DFT results

According to r2SCAN, an O atom (bonded to 2 In and 1 Zn; 3.38 Å from the defect) at an O vacancy holding one H (charge +1; as H on metal; the missing O was bonded to 2 Ga and 1 Zn; nearest metals Ga at 1.8 Å, Ga at 1.9 Å, Zn at 2.6 Å, Zn at 3.0 Å and Zn at 3.2 Å) in amorphous InGaZnO4 of low density (5.24 g/cm³) (remark: such values missed their lab check; a learned potential made the glass) has a quadrupole coupling C_Q of ¹⁷O of -3.19 MHz and a field-gradient asymmetry η of 0.76.